Computed values

aluminum nitride in No. 186, periodically ordered alloy containing 1 Mg_Al per 8 Al lattice sites, wurtzite structure, neutral Al7MgN8 cell of symmetry P3m1, in shear on (10-10) along [-12-10], other stresses relaxed | r²SCAN | strain energy (at 21% shear strain) 123.2 meV/atom | strain energy (at 22.8% shear strain) 140.9 meV/atom | strain energy (at 24.5% shear strain) 158.3 meV/atom